Calculated properties

When Co₂B₂O₅ (cobalt pyroborate) in P1̄ is calculated with r²SCAN, the ρ_calc is 4.20 g/cc.